At the r2SCAN+rVV10 level, the etch step (*Si)GeH(OH)2 + H(g) → *Si• + GeH2(OH)2(g) (H• breaking the last Ge-Si back bond, from the Ge side) on Si(111), with one H on each top Si atom (1.15 nm² cell) shows a zero-point correction to the reaction energy (from the separated reactants to the separated products) of 0.18 eV.

According to r2SCAN+rVV10, the reaction Zn-O + HCl → Zn-Cl + H-O of one molecule with one Zn-O bond in vitreous InGaZnO4 (a single bond of length 1.92 Å selected for low TS energy, target Zn bound to 4 O, departing O bound to 2 Ga plus 1 Zn at 122° and 123° from the bond) (remark: a learned potential made the glass; other bonds change too; the molecule falls apart with no barrier; the attacked bond doesn't fully break; the energy may include a settling of the glass) has a zero-point correction to the reaction energy (from the free gas and the empty glass) of 0.12 eV.

According to r2SCAN+rVV10, the ligand transfer Cl* + Sn(acac)2 → acac* + SnCl(acac), which hands acac to a top Cu atom (originally bonded to 4 Cl) on CuCl2(001) (cell area 1.67 nm²) (remark: a lower magnetic state may exist; its electronic state is in doubt; the product has a lower form) has a zero-point correction to the reaction energy (from the separated reactants to the separated products) of -0.05 eV.

At the r2SCAN+rVV10 level, the reaction N-H* + TiI4 → N-TiI3* + HI (first ligand exchange) on TiN(111) surface with every next-layer N site occupied by NH (surface supercell of 0.93 nm²) shows a zero-point correction to the reaction energy (from the separated reactants to the separated products) of -0.14 eV.

According to r2SCAN+rVV10, the ligand transfer F* + AlCl(CH3)2 → CH3* + AlFCl(CH3), which hands CH3 to a top Zr atom (originally bonded to 5 F and 3 O; already with 2 CH3 in place of as many F) on fluorinated monoclinic ZrO2(-111), with 18.0 F per nm² (1.33 nm² cell) (remark: a surface atom is also pulled from its site; the starting surface has a lower form; the surface is metastable, as it has a lower form) has a zero-point correction to the reaction energy (from the separated reactants to the separated products) of -0.03 eV.

According to r2SCAN+rVV10, the etch step (*Ge)2(*GeH)GeCl + Cl(g) → (*Ge)2GeCl2 + *GeH• (Cl• breaking the Ge-Ge dimer bond) on (2×1)-reconstructed Ge(100) carrying one H on every dimer atom (cell area 1.28 nm²) (remark: without the halogen atom's spin-orbit coupling) has a zero-point correction to the reaction energy (from the separated reactants to the product) of 0.01 eV.

According to r2SCAN+rVV10, the reaction Si-O + HF → Si-F + H-O of one molecule with one Si-O bond in vitreous Y2Si2O7 (a single typical 1.67 Å bond between the attacked Si (bound to 4 O) and the leaving O (bound to 2 Si, bond angle 123°)) (remark: a learned potential made the glass; other bonds change too) has a zero-point correction to the reaction energy (from the free gas and the empty glass) of 0.12 eV.

According to r2SCAN+rVV10, the etch step *YF2 + *O + HF(g) + HF(g) → *YF2-F + *O-H + HF(g) (HF splitting its H-F bond over YF2 and O, with a second HF as the proton's relay) on fluorinated C-type (bixbyite) Y2O3(111) with 3.1 μ-F per nm² (in-plane cell area of 1.94 nm²) has a zero-point correction to the reaction energy (from the separated reactants to the separated products) of 0.10 eV.

According to r2SCAN+rVV10, the etch step (*N)2(*NH)Ge(NH2) + HCl(g) → (*N)2(*NH)GeCl + NH3(g) (HCl replacing NH2; Ge in place of the reacting Si atom) on β-Si3N4(0001) slab capped with 6.0 NH2/nm² and 6.0 NH/nm² (in-plane cell area of 1.50 nm²) has a zero-point correction to the reaction energy (from the separated reactants to the separated products) of 0.06 eV.